Calculated properties

LDA gives GaPO2S2 in P1 a calculated direct gap Eg,dir of 3.261 eV.